First-principles data

F₇IrYb in P2₁ by DFT-r2SCAN -> effective density of states in the valence band at 300 K 8.4e+20 per cm³, energy offset ΔE to the next same-spin valence band 0.00 eV, separation of the valence-band edges of the two spin channels 0.35 eV
Cu₃Mn₄O₁₂Zn in Im-3 by r2SCAN+U -> effective density of states in the valence band at 300 K 4.3e+19 per cm³, energy offset ΔE to the next same-spin valence band 0.00 eV, separation of the valence-band edges of the two spin channels 0.59 eV
FrTiVF6 in Imma by r2SCAN+U -> effective density of states in the valence band at 300 K 2.1e+20 per cm³, energy offset ΔE to the next same-spin valence band 0.17 eV
MnSnMoO6 in P42nm by r2SCAN+U -> effective density of states in the valence band at 300 K 5.3e+20 per cm³, energy offset ΔE to the next same-spin valence band 0.00 eV, separation of the valence-band edges of the two spin channels 0.92 eV
Ce₄O₁₀W in I4/m by r2SCAN+U -> effective density of states in the valence band at 300 K 4.2e+20 per cm³, energy offset ΔE to the next same-spin valence band 0.05 eV, separation of the valence-band edges of the two spin channels 1.14 eV
YCrWO6 in P-31c by r2SCAN+U -> effective density of states in the valence band at 300 K 7.9e+20 per cm³, energy offset ΔE to the next same-spin valence band 0.00 eV, separation of the valence-band edges of the two spin channels 1.29 eV
AgMnSe₂ in Pm by DFT-r2SCAN -> effective density of states in the valence band at 300 K 5.3e+18 per cm³, energy offset ΔE to the next same-spin valence band 1.09 eV, separation of the valence-band edges of the two spin channels 0.12 eV
PbY6O12 in P-1 by DFT-r2SCAN -> effective density of states in the valence band at 300 K 1.9e+20 per cm³, energy offset ΔE to the next same-spin valence band 0.00 eV, separation of the valence-band edges of the two spin channels 0.03 eV